We ran r²SCAN on Y2Ni2Sn (P4/mbm) and found that its n(Y 4d) per atom summed over filled states is 2.2, its occupied Y 4d band centre relative to E_F is -2.32 eV, its n(Ni 3d) per atom summed over filled states is 8.9, its occupied Ni 3d band centre relative to E_F is -1.74 eV, its n(Sn 5s) per atom summed over filled states is 1.4 and its occupied Sn 5s band centre relative to E_F is -7.83 eV. When Zr3Mn2Al6 (No. 59) is calculated with r²SCAN, the n(Zr 4d) per atom summed over filled states is 3.2, the occupied Zr 4d band centre relative to E_F is -1.82 eV, the n(Mn 3d) per atom summed over filled states is 5.7, the occupied Mn 3d band centre relative to E_F is -2.70 eV, the n(Al 3p) per atom summed over filled states is 2.3 and the occupied Al 3p band centre relative to E_F is -3.04 eV. When La2Ga3Al3 (P-6m2) is calculated with r²SCAN, the n(La 5d) per atom summed over filled states is 2.4, the occupied La 5d band centre relative to E_F is -1.96 eV, the n(La 4f) per atom summed over filled states is 0.1, the occupied La 4f band centre relative to E_F is -1.33 eV, the n(Ga 4s) per atom summed over filled states is 1.1 and the occupied Ga 4s band centre relative to E_F is -5.94 eV. When LaRu3Si2 (P6/mmm) is calculated with r²SCAN, the n(La 5d) per atom summed over filled states is 2.0, the occupied La 5d band centre relative to E_F is -2.29 eV, the n(La 4f) per atom summed over filled states is 0.2, the occupied La 4f band centre relative to E_F is -1.45 eV, the n(Ru 4d) per atom summed over filled states is 7.5 and the occupied Ru 4d band centre relative to E_F is -2.46 eV. We ran r²SCAN on NiPt (No. 6) and found that its n(Ni 3d) per atom summed over filled states is 8.7, its occupied Ni 3d band centre relative to E_F is -2.23 eV, its n(Pt 5d) per atom summed over filled states is 9.0 and its occupied Pt 5d band centre relative to E_F is -3.68 eV. When C15H15F2NO3 (P-1) is calculated with r2SCAN+rVV10, the n(N 2p) per atom summed over filled states is 3.2, the occupied N 2p band center relative to the valence band maximum is -5.61 eV, the n(F 2p) per atom summed over filled states is 5.2 and the occupied F 2p band center relative to the valence band maximum is -6.26 eV. When Na2HP3O9 (P-1) is calculated with r²SCAN, the n(H 1s) per atom summed over filled states is 0.4, the occupied H 1s band center relative to the valence band maximum is -7.50 eV, the n(P 3p) per atom summed over filled states is 1.2, the occupied P 3p band center relative to the valence band maximum is -5.61 eV, the n(O 2p) per atom summed over filled states is 5.0 and the occupied O 2p band center relative to the valence band maximum is -2.81 eV. We ran r²SCAN on Na2Te2O7 (Imma) and found that its n(Te 5s) per atom summed over filled states is 0.7, its occupied Te 5s band center relative to the valence band maximum is -9.89 eV, its n(Te 5p) per atom summed over filled states is 1.3, its occupied Te 5p band center relative to the valence band maximum is -6.02 eV, its n(O 2p) per atom summed over filled states is 5.0 and its occupied O 2p band center relative to the valence band maximum is -2.62 eV. When ScTaPt6 (No. 123) is calculated with r²SCAN, the n(Sc 3d) per atom summed over filled states is 1.8, the occupied Sc 3d band centre relative to E_F is -3.89 eV, the n(Ta 5d) per atom summed over filled states is 3.7, the occupied Ta 5d band centre relative to E_F is -4.72 eV, the n(Pt 5d) per atom summed over filled states is 9.0 and the occupied Pt 5d band centre relative to E_F is -4.28 eV. We ran r2SCAN+rVV10 on Cs2IrI2Cl4 (No. 139) and found that its n(Cl 3p) per atom summed over filled states is 5.5 and its occupied Cl 3p band centre relative to E_F is -2.62 eV. We ran r2SCAN+rVV10 on Nb3TeBr3Cl4 (P3m1) and found that its n(Nb 4d) per atom summed over filled states is 4.0, its occupied Nb 4d band center relative to the valence band maximum is -2.52 eV, its n(Te 5s) per atom summed over filled states is 1.8, its occupied Te 5s band center relative to the valence band maximum is -10.66 eV, its n(Te 5p) per atom summed over filled states is 4.0 and its occupied Te 5p band center relative to the valence band maximum is -2.16 eV. We ran r²SCAN on V3Ga (Cmcm) and found that its n(V 3d) per atom summed over filled states is 3.9, its occupied V 3d band centre relative to E_F is -1.49 eV, its n(Ga 4s) per atom summed over filled states is 1.2, its occupied Ga 4s band centre relative to E_F is -7.18 eV, its n(Ga 4p) per atom summed over filled states is 2.7 and its occupied Ga 4p band centre relative to E_F is -2.82 eV. When PbTiO3 (P21/c) is calculated with r²SCAN, the n(O 2p) per atom summed over filled states is 4.9 and the occupied O 2p band center relative to the valence band maximum is -2.79 eV. We ran r2SCAN+rVV10 on Ba2Ge2Bi (No. 127) and found that its n(Bi 6s) per atom summed over filled states is 1.9, its occupied Bi 6s band centre relative to E_F is -10.68 eV, its n(Bi 6p) per atom summed over filled states is 3.7 and its occupied Bi 6p band centre relative to E_F is -2.17 eV. When Sr2NiPd4Ge3 (No. 115) is calculated with r²SCAN, the n(Ni 3d) per atom summed over filled states is 8.9, the occupied Ni 3d band centre relative to E_F is -1.38 eV, the n(Pd 4d) per atom summed over filled states is 9.3, the occupied Pd 4d band centre relative to E_F is -3.52 eV, the n(Ge 4s) per atom summed over filled states is 1.5 and the occupied Ge 4s band centre relative to E_F is -8.82 eV. We ran r²SCAN on La2Pd4SnP3 (No. 115) and found that its n(Sn 5s) per atom summed over filled states is 1.4, its occupied Sn 5s band centre relative to E_F is -7.39 eV, its n(Sn 5p) per atom summed over filled states is 2.5, its occupied Sn 5p band centre relative to E_F is -3.60 eV, its n(P 3p) per atom summed over filled states is 3.6 and its occupied P 3p band centre relative to E_F is -3.82 eV. We ran r²SCAN on SrIn2Ge (No. 11) and found that its n(In 5s) per atom summed over filled states is 1.3, its occupied In 5s band centre relative to E_F is -5.53 eV, its n(In 5p) per atom summed over filled states is 2.2, its occupied In 5p band centre relative to E_F is -2.98 eV, its n(Ge 4s) per atom summed over filled states is 1.4 and its occupied Ge 4s band centre relative to E_F is -8.68 eV. We ran r²SCAN on Mg3Pd2Al (No. 227) and found that its n(Pd 4d) per atom summed over filled states is 9.5, its occupied Pd 4d band centre relative to E_F is -3.52 eV, its n(Al 3p) per atom summed over filled states is 2.7 and its occupied Al 3p band centre relative to E_F is -3.35 eV. We ran r²SCAN on Sc4AsPSe2 (P2/m) and found that its n(P 3p) per atom summed over filled states is 4.1, its occupied P 3p band centre relative to E_F is -3.62 eV, its n(Se 4p) per atom summed over filled states is 4.8 and its occupied Se 4p band centre relative to E_F is -4.72 eV. When MgMnAs2O7 (No. 14) is calculated with r2SCAN+U, the n(O 2p) per atom summed over filled states is 5.1 and the occupied O 2p band center relative to the valence band maximum is -3.76 eV. We ran r²SCAN on Y2Ni3IrGe4 (No. 115) and found that its n(Y 4d) per atom summed over filled states is 2.2, its occupied Y 4d band centre relative to E_F is -2.93 eV, its n(Ni 3d) per atom summed over filled states is 8.9, its occupied Ni 3d band centre relative to E_F is -2.34 eV, its n(Ir 5d) per atom summed over filled states is 8.1 and its occupied Ir 5d band centre relative to E_F is -3.27 eV. We ran r²SCAN on La3(SeO3)4F (No. 186) and found that its n(O 2p) per atom summed over filled states is 4.8, its occupied O 2p band center relative to the valence band maximum is -2.11 eV, its n(F 2p) per atom summed over filled states is 5.5 and its occupied F 2p band center relative to the valence band maximum is -3.41 eV. When MgAg4 (No. 71) is calculated with r²SCAN, the n(Ag 4d) per atom summed over filled states is 9.9 and the occupied Ag 4d band centre relative to E_F is -4.94 eV. When ZrTiRh2Bi2 (No. 6) is calculated with r²SCAN, the n(Bi 6s) per atom summed over filled states is 1.6, the occupied Bi 6s band center relative to the valence band maximum is -11.46 eV, the n(Bi 6p) per atom summed over filled states is 3.6 and the occupied Bi 6p band center relative to the valence band maximum is -3.26 eV.